When the (001) tetragonal LaTaO4 surface in I41/a (slab thickness = 5.7 Å) is calculated with HSE06, the computed VBM–CBM gap is 5.99 eV.
We ran r2SCAN+SOC on tetragonal Ti2MoAl in P4/mmm and found that its D(E) averaged from about 0.2 eV below to about 0.2 eV above EF is 0.620 states/eV per atom and its avg. Fermi velocity vF is 3.773 10⁵ m/s.